Computed values

Calculations on an O atom (bonded to 1 In, 1 Ga and 2 Zn; 3.72 Å from the defect) at an O vacancy holding one H (charge -1; as H on metal; the missing O was bonded to 1 In, 2 Ga and 1 Zn; nearest metals Ga at 1.6 Å, Ga at 1.8 Å, Zn at 2.5 Å, In at 2.8 Å and Ga at 3.3 Å) in amorphous indium gallium zinc oxide with an atomic ratio of In:Ga:Zn = 2:3:1 with HSE06 on r2SCAN geometries (remark: such values missed their lab check; a learned potential made the glass; metals trap two of the electrons, and in HSE06 such forms are almost never as stable as charge +1) yield a quadrupole coupling C_Q of ¹⁷O of -1.19 MHz.

With HSE06 on r2SCAN geometries, we obtain for an O atom (bonded to 2 Ga; 2.99 Å from the defect) at an O vacancy holding one H (charge +1; as H on metal; the missing O was bonded to 3 Ga; nearest metals Ga at 1.9 Å, Ga at 2.2 Å, Ga at 2.2 Å, Ga at 3.2 Å and Ga at 3.4 Å) in non-crystalline Ga2O3 (remark: such values missed their lab check; a learned potential made the glass) a quadrupole coupling C_Q of ¹⁷O of -6.12 MHz.